Computed values

| Compound | Case | Method | Remark | Result |
|---|---|---|---|---|
| N_Ge at a Ge dangling-bond site backed by three Ge atoms near the Ge(001)/GeO₂ interface | 1.4 Å deep in Ge, measured from interface 2 | TASK | one site in one model; a metastable level in HSE06; the same calculation in HSE06 missed its lab check | Fermi energy relative to the Ge VBM at which charge states 0 and -1 are equally stable 0.19 eV; Fermi energy relative to the Ge VBM at which charge states -1 and -2 are equally stable 0.26 eV |
| interstitial H near the interface of HfO2 on Ge(001) | 2.3 Å into the Ge from interface 2, the lower (001) face of Ge against HfO2, bonded to 2 Ge at charge +1, bonded to 1 Ge at charge -1 | TASK | one site in one model; a metastable level in HSE06; the same calculation in HSE06 missed its lab check | Fermi energy relative to the Ge VBM at which charge states +1 and 0 are equally stable 0.36 eV |
| interstitial H in the Al₂O₃/Ge(001) interface region | d = 3.9 Å into Ge from interface 1, upper Al₂O₃/Ge(001) face, 2-fold Ge coordination for q = +1, 1-fold for q = -1 | r2SCAN | one site in one model; a metastable level in HSE06; the same calculation in HSE06 missed its lab check | Fermi energy relative to the Ge VBM at which charge states +1 and 0 are equally stable 0.16 eV; Fermi energy relative to the Ge VBM at which charge states 0 and -1 are equally stable 0.12 eV |